Computed values

formula, system, method, remark, quadrupolar coupling constant χ of oxygen-17 [MHz], Voronoi atomic spin population ρ [electrons]
ferroelectric orthorhombic hafnium(IV) oxide, "Al_Hf–Ti_Hf, charge 0, spin 1/2, about C1 symmetry, nucleus: O with 1 Ti at 1.84 Å and 2 Hf at 2.23 to 2.37 Å, 2.76 Å from the atom with the most spin", r²SCAN on HSE06 geometries, "a lower, rearranged state exists; the electron may be partly the host's own", 1.85, 0.040